First-principles data

At the r2SCAN, with independent particles level, MgFe4 [I4/m] shows a 193 nm k value of the film of 1.81, an optical constant n of the film at a wavelength of 193 nm of 1.69 and a layer thickness d (OD = 3, λ = 193 nm) of 60 nm. At the r2SCAN, with independent particles level, TiW4 [C2/m] shows a 193 nm k value of the film of 3.38, an optical constant n of the film at a wavelength of 193 nm of 1.31 and a layer thickness d (OD = 3, λ = 193 nm) of 32 nm. At the r2SCAN, with independent particles level, Ti3V2Ge3 [P6_3/mcm] shows a 193 nm k value of the film of 2.28, an optical constant n of the film at a wavelength of 193 nm of 2.16 and a layer thickness d (OD = 3, λ = 193 nm) of 46 nm. According to r2SCAN with the gap of HSE06, with independent particles, InAl2P3 [Imm2] has a 193 nm k value of the film of 2.93 and an optical constant n of the film at a wavelength of 193 nm of 2.00. At the r2SCAN, with independent particles level, Nd3Ag4Sn4 [Immm] shows a 193 nm k value of the film of 1.91, an optical constant n of the film at a wavelength of 193 nm of 1.13 and a layer thickness d (OD = 3, λ = 193 nm) of 58 nm. According to r2SCAN, with independent particles, Sc3GaO [Pm-3m] has a 193 nm k value of the film of 2.12 and an optical constant n of the film at a wavelength of 193 nm of 0.94. According to r2SCAN+rVV10, with independent particles, Sb3TeSe3 [I-43m] has a 193 nm k value of the film of 1.38 and an optical constant n of the film at a wavelength of 193 nm of 1.03. According to r2SCAN, with independent particles, fluorite-type nickel disilicide has a 193 nm k value of the film of 2.76 and an optical constant n of the film at a wavelength of 193 nm of 1.95. At the r2SCAN, with independent particles level, MgGaAl [I4_1/amd] shows a 193 nm k value of the film of 2.07 and an optical constant n of the film at a wavelength of 193 nm of 0.19. According to r2SCAN, with independent particles, Y3Ag3Al8 [Immm] has a 193 nm k value of the film of 2.08 and an optical constant n of the film at a wavelength of 193 nm of 0.91. At the r2SCAN, with independent particles level, Nb6Fe7 mu phase shows a 193 nm k value of the film of 2.45 and an optical constant n of the film at a wavelength of 193 nm of 1.05. At the r2SCAN+rVV10 with the gap of HSE06, with independent particles level, chalcopyrite silver selenogallate [I-42d] shows a 193 nm k value of the film of 1.62 and an optical constant n of the film at a wavelength of 193 nm of 2.42. According to r2SCAN, with independent particles, CrV2Te4 [C2/m] has a 193 nm k value of the film of 1.46 and an optical constant n of the film at a wavelength of 193 nm of 1.76. According to r2SCAN, with independent particles, Ho2Mo2C3 [C2/m] has a 193 nm k value of the film of 2.02, an optical constant n of the film at a wavelength of 193 nm of 1.72 and a layer thickness d (OD = 3, λ = 193 nm) of 53 nm. According to r2SCAN with the gap of HSE06, with independent particles, tristrontium magnesium disilicate (Sr3MgSi2O8) [C2/c] has a 193 nm k value of the film of 0.00 and an optical constant n of the film at a wavelength of 193 nm of 1.95. According to r2SCAN, with independent particles, Ru2Al3 [P-3m1] has a 193 nm k value of the film of 1.59, an optical constant n of the film at a wavelength of 193 nm of 2.20 and a layer thickness d (OD = 3, λ = 193 nm) of 66 nm.